{"compound": "ordered SrGa₀.₅Al₀.₅", "space_group": "No. 160", "method": "HISS", "N(E) within ~0.2 eV of EF [states/eV per atom]": 0.375}
{"compound": "CoRuAu2", "space_group": "I-4m2", "method": "HSE12s", "N(E) within ~0.2 eV of EF [states/eV per atom]": 0.320, "DOS spin polarization near EF [%]": -40.19, "maximum local spin moment [μ_B]": 2.498}
{"compound": "Hf₄AlB₂Te", "space_group": "No. 187", "method": "r2SCAN", "N(E) within ~0.2 eV of EF [states/eV per atom]": 0.422}
{"compound": "YPtSn", "space_group": "No. 186", "method": "SCAN+rVV10", "N(E) within ~0.2 eV of EF [states/eV per atom]": 0.553}
{"compound": "MgCuSe₂", "space_group": "No. 8", "method": "r2SCAN", "N(E) within ~0.2 eV of EF [states/eV per atom]": 0.594}
{"compound": "MoPAs", "space_group": "C2/m", "method": "LDA", "N(E) within ~0.2 eV of EF [states/eV per atom]": 0.244}
{"compound": "ordered YIn₀.₅Ga₀.₅", "space_group": "No. 38", "method": "optB88-vdW", "N(E) within ~0.2 eV of EF [states/eV per atom]": 0.863}
{"compound": "MoReSi", "space_group": "No. 189", "method": "HSE06", "N(E) within ~0.2 eV of EF [states/eV per atom]": 0.389}
{"compound": "Si₅C₃", "space_group": "No. 38", "method": "PBEsol", "N(E) within ~0.2 eV of EF [states/eV per atom]": 0.252}
{"compound": "LaScNi₂Sn₂", "space_group": "No. 164", "system": "under 2 GPa", "method": "OFR2", "N(E) within ~0.2 eV of EF [states/eV per atom]": 0.439}
{"compound": "IrPtAl₂", "space_group": "No. 67", "method": "r2SCAN+D3(BJ)", "N(E) within ~0.2 eV of EF [states/eV per atom]": 0.426}
{"compound": "Co₃Al₂Ge₂", "space_group": "No. 71", "system": "biaxially strained by -1% in the (100) plane", "method": "LAK", "N(E) within ~0.2 eV of EF [states/eV per atom]": 0.401}